First-principles data

Formula, System, Theory, Remark, Barrier height from the separately adsorbed reactants [eV]
conversion of adsorbed CH₃CHC(O)CHCHCHCH and adsorbed oxygen into adsorbed CH₂CHC(O)CHCHCHCH and adsorbed OH on Ni(111), -, optB88-vdW//rev-vdW-DF2, "the same calculation in rev-vdW-DF2 missed its lab check; close to its periodic image, so may depend on the cell's size", 1.17
conversion of adsorbed CH₃ and adsorbed oxygen into adsorbed CH₂ and adsorbed OH on Rh(111), -, optB88-vdW//rev-vdW-DF2, the same calculation in rev-vdW-DF2 missed its lab check, 1.37
MoF₆* + H* → MoF₅* + HF* on the Si-terminated (10-11) surface of hexagonal MoSi₂, -, r2SCAN+rVV10//rev-vdW-DF2, "the same calculation in rev-vdW-DF2 missed its lab check; the surface itself rearranges; only an estimate, as no saddle converged", 2.02
conversion of adsorbed CH₂C(O)CHCC(C)CC and adsorbed oxygen into adsorbed CHC(O)CHCC(C)CC and adsorbed OH on Ru(10-11), -, r2SCAN+rVV10//rev-vdW-DF2, the same calculation in rev-vdW-DF2 missed its lab check, 1.26
conversion of surface-bound MoO₂Cl₂ and SiH₃ into surface-bound MoO₂Cl and SiH₃Cl on Mo(321), -, rev-vdW-DF2, "this method missed its lab check; only an estimate, as no saddle converged; further bonds break past the saddle", 1.73
surface reaction H₂O(ads) + O(ads) → 2 OH(ads) on Al-terminated Al₃Ta(110), -, r2SCAN+rVV10//rev-vdW-DF2, the same calculation in rev-vdW-DF2 missed its lab check, 0.28
*Ti(NH)I₄ + *H → *Ti(NH)I₃ + *HI on the mixed N/Ti-terminated TiN(100) surface, -, RPBE//rev-vdW-DF2, "the barrier may be too low, as DFT didn't follow the whole path", 1.22
the reaction N(CH3)2* + N2H4* → HN(CH3)2* + NH2NH* on N-terminated ε-TaN(10-11), -, RPBE//rev-vdW-DF2, -, 0.40
conversion of adsorbed CH₃CNCH and adsorbed oxygen into adsorbed CH₂CNCH and adsorbed OH on Ir(111), -, rev-vdW-DF2, this method missed its lab check, 1.12
H₂_ads + Cl_ads -> HCl_ads + H_ads on CoAl(110) (mixed Al/Co-terminated), -, optB88-vdW//rev-vdW-DF2, "the same calculation in rev-vdW-DF2 missed its lab check; only an estimate, as no saddle converged", 1.42
the reaction NH* + O* → OH* + N* on Ni/Si-terminated NiSi(111), -, RPBE//rev-vdW-DF2, a much lower path may exist, 1.18
conversion of adsorbed Ti(N(CH₃)₂)2Cl₂ and Al(C₂H₅)₂ species into adsorbed Ti(N(CH₃)₂)2Cl and Al(C₂H₅)₂Cl species on Al₃Ti(110) with Al termination, -, optB88-vdW//rev-vdW-DF2, the same calculation in rev-vdW-DF2 missed its lab check, 0.60
conversion of surface-bound N(CH₃)₂ and N₂H₄ into surface-bound HN(CH₃)₂ and NH₂NH on W(110), -, optB88-vdW//rev-vdW-DF2, the same calculation in rev-vdW-DF2 missed its lab check, 0.49
conversion of SiH₄* + Cl* into SiH₃* + HCl* on the Si-terminated IrSi(011) slab (bulk cell with b < a < c), -, RPBE//rev-vdW-DF2, -, 1.39
the reaction H2* + F* → HF* + H* on Si/Ti-terminated C54-TiSi2(131) (axes a < b < c), -, optB88-vdW//rev-vdW-DF2, the same calculation in rev-vdW-DF2 missed its lab check, 1.63
reaction Ni(acac)2* + H* → Ni(acac)* + Hacac* on Al/Ni-terminated NiAl(110), "Hacac: acetylacetone (enol), acac: acetylacetonate", RPBE//rev-vdW-DF2, "only an estimate, as no saddle converged", 1.06
reaction Si2H6* + I* → SiH3SiH2* + HI* on Si-terminated ZrSi2(021) (axes c < a < b), -, r2SCAN+rVV10//rev-vdW-DF2, "the same calculation in rev-vdW-DF2 missed its lab check; a pose with a barely broken bond is lower; the path may rise further; only an estimate, as no saddle converged", 1.16
CoCl₂* + H* → CoCl* + HCl* on Si-terminated CoSi₂(111), -, optB88-vdW//rev-vdW-DF2, "the same calculation in rev-vdW-DF2 missed its lab check; the saddle is only one stage's, and another may be higher; DFT didn't follow the whole path", 1.04
conversion of adsorbed CH₃N(CH₂)CHCN(CH₃)CH₃ and adsorbed oxygen into adsorbed CH₃N(CH)CHCN(CH₃)CH₃ and adsorbed OH on Co(0001), -, optB88-vdW//rev-vdW-DF2, the same calculation in rev-vdW-DF2 missed its lab check, 1.30
the reaction hfac* + HCOOH* → Hhfac* + HCOO* on Cu(111), "Hhfac: hexafluoroacetylacetone (enol), hfac: hexafluoroacetylacetonate", RPBE//rev-vdW-DF2, -, 0.99
the reaction MoI4* + H* → MoI3* + HI* on Si-terminated Mo3Si(110), -, RPBE//rev-vdW-DF2, "the barrier may be too low, as DFT didn't follow the whole path", 1.23
elementary step H₂O* + Cl* ⟶ HCl* + OH* on Al-terminated γ-phase TiAl(110), -, r2SCAN+rVV10//rev-vdW-DF2, the same calculation in rev-vdW-DF2 missed its lab check; a lower minimum lies just before the saddle; the slab's lower magnetic state isn't used, 0.63
the reaction Ru(Me-amd)2* + H* → Ru(Me-amd)* + HMe-amd* on Ru/Si-terminated CsCl-type RuSi(110), "HMe-amd: N,N'-dimethylacetamidine, Me-amd: N,N'-dimethylacetamidinate", r2SCAN+rVV10//rev-vdW-DF2, "the same calculation in rev-vdW-DF2 missed its lab check; the barrier may be far too high, as the path may not begin at the reactant's lowest pose; DFT didn't follow the whole path", 2.21